SrYAgSe3 (P21/m)
functional: r2SCAN+rVV10 shifted to the HSE06 gap
RI (long-wavelength limit): 2.53
electronic contribution to the dielectric constant: 6.42
real part of the complex refractive index at 589 nm: 2.77
static electronic birefringence: 0.021
optical birefringence at 589 nm: 0.100
direct optical absorption onset E_onset at 1 μm⁻¹: 2.32 eV

Mn3Sn2Se2 (R-3m)
functional: r2SCAN
plasma frequency: 3.57 eV
root-mean-square Fermi velocity: 4.85 ×10⁵ m/s
electrical resistivity times electron MFP: 20.7 ×10⁻¹⁶ Ω m²
min. plasma freq.: 2.90 eV
Drude plasma energy (maximum over directions): 3.86 eV
best-axis ρλ: 18.2 ×10⁻¹⁶ Ω m²

V2GaC (R3m)
functional: r2SCAN
average Bader charge of V: 1.18 e
average Bader charge of Ga: -0.59 e
average Bader charge of C: -1.77 e

Sr6Ag5In (Immm)
functional: r2SCAN
electronic density of states at the Fermi level N(EF): 0.74 per eV per atom

Zr (Fm-3m)
functional: r2SCAN
electronic density of states at the Fermi level N(EF): 1.43 per eV per atom

La5RuBi2 (Pnma)
functional: r2SCAN+rVV10
calculated band-gap energy (incl. SOC): 0.00 eV

La4SnAs2Se (P2/m)
functional: r2SCAN+rVV10
total DOS at the Fermi energy calculated with SOC: 0.20 per eV per atom

BaAg6Cl12 (R-3)
functional: r2SCAN+rVV10
electronic density of states at the Fermi level N(EF): 0.65 per eV per atom

K3Ag3Bi2 (R-3m)
functional: r2SCAN+rVV10
dNN(Ag–Bi): 2.80 Å
dNN(K–Bi): 3.54 Å

Sc5SiS5 (C2/m)
functional: r2SCAN
zz component of the Si electric-field-gradient tensor in its principal axis system: -0.44 ×10²¹ V/m²
asymmetry parameter of the electric field gradient at Si: 0.99

Fe3Ir (P4/mmm)
functional: r2SCAN
maximum ρλ over the transport axes: 12.9 ×10⁻¹⁶ Ω m²
current spin polarisation P: 50 %

TiCrAl6 (P4/mmm)
functional: r2SCAN
maximum ρλ over the transport axes: 21.1 ×10⁻¹⁶ Ω m²
current spin polarisation P: -45 %

C7H6Cl2N2O (P21/c)
functional: r2SCAN+rVV10 shifted to the HSE06 gap
RI (long-wavelength limit): 1.77
electronic contribution to the dielectric constant: 3.14
real part of the complex refractive index at 589 nm: 1.81
static electronic birefringence: 0.208
optical birefringence at 589 nm: 0.233
Abbe number Vd: 26

ZnH2SBr2 (Cmc21)
functional: r2SCAN+rVV10
energy separation ΔE to the next valence band: 0.10 eV

Sr2Pt2Au (Immm)
functional: r2SCAN
electronic density of states at the Fermi level N(EF): 0.32 per eV per atom

HfFeRuSn (F-43m)
functional: r2SCAN
magnitude of the Fe spin magnetic moment with spin-orbit coupling: 1.04 μ_B

SrPb3Se4 (I4/mmm)
functional: r2SCAN+rVV10
effective mass of electrons: 0.18 m_0

TiGaAl (Cmcm)
functional: r2SCAN
electronic density of states at the Fermi level N(EF): 0.56 per eV per atom

BaFe2O(BO3)2 (R32)
functional: r2SCAN+U shifted to the HSE06 gap
RI (long-wavelength limit): 1.68
electronic contribution to the dielectric constant: 2.82
real part of the complex refractive index at 589 nm: 1.71
static electronic birefringence: 0.064
optical birefringence at 589 nm: 0.077
Abbe number Vd: 27

Ti4VRh3 (I4/mmm)
functional: r2SCAN
dNN(Ti–Rh): 2.65 Å
dNN(Ti–V): 2.65 Å

Co6Ni5Rh (Cmmm)
functional: r2SCAN
d ln μ/d ln V of the magnetic moment μ: 0.47
bulk modulus B: 214 GPa

CsCeS2F (P21/m)
functional: r2SCAN+rVV10
mean Cs Bader volume: 37.5 Å3
mean Ce Bader volume: 18.3 Å3
mean S Bader volume: 35.4 Å3
mean F Bader volume: 17.9 Å3

YPdPb (P-62m)
functional: r2SCAN
calculated band-gap energy (incl. SOC): 0.00 eV

CoCuAs (P4/nmm)
functional: r2SCAN
zz component of the Co electric-field-gradient tensor in its principal axis system: -0.23 ×10²¹ V/m²
asymmetry parameter of the electric field gradient at Co: 0.00
unsigned quadrupole coupling constant (QCC) of Co: 2.37 MHz
maximum cobalt nuclear quadrupole resonance (NQR) frequency: 0.509 MHz
zz component of the Cu electric-field-gradient tensor in its principal axis system: -2.94 ×10²¹ V/m²
asymmetry parameter of the electric field gradient at Cu: 0.00

Y2MgHfN (P4/mmm)
functional: r2SCAN
V/N: 21.3 Å³/atom

BiMgSc2O6 (R3)
functional: r2SCAN
VB1–VB2 splitting in the spin channel of the VBM: 1.27 eV

K3Np2O5F2 (I4/mmm)
functional: r2SCAN
calculated Eg: 0.80 eV

HfSnO4 (I-4m2)
functional: r2SCAN
energy separation ΔE to the next valence band: 0.09 eV

NaLiPuBr6 (P-31c)
functional: r2SCAN+rVV10
volume magnetization μ0M: 0.17 T

MgPuBr4 (P2/m)
functional: r2SCAN+rVV10
magnetization M: 1.00 μB per atom

YInSn (P3m1)
functional: r2SCAN
mean Y Bader volume: 18.5 Å3
mean In Bader volume: 29.5 Å3
mean Sn Bader volume: 34.3 Å3

C8H24Cl6N2Re (Fm-3m)
functional: HSE06
calculated direct gap Eg^dir: 4.36 eV